Simulation summary

Crystal, Space group, Theory, Shear modulus (Hill average) [GPa], Young's modulus (Hill average) [GPa], Elastic constant C11 [GPa], Elastic constant C12 [GPa], Elastic constant C13 [GPa], Elastic constant C33 [GPa]
HgCdSTe, R3m, PET-OMat-S (machine-learned potential), 12.80, 34.69, 61.98, 29.15, 26.75, 70.52